DFT results

[r²SCAN-L] RhNaSe2 (R-3m, #166): effective mass of electrons = 0.32 m_e